First-principles data

Ag1 B1 Li2 in #164 was studied in DFT-r2SCAN, where its average volume per atom equals 14 Å³ per atom.

Cu1 I4 K1 in #8 was studied in r2SCAN+rVV10, from the optical spectrum, where its Drude plasma energy ħω_p equals 4.03 eV.